Computed values

formula  space group  theory  remark  ΔEf [eV per atom]
Mn2GaC  C2/m  HSE  doubtful  0.17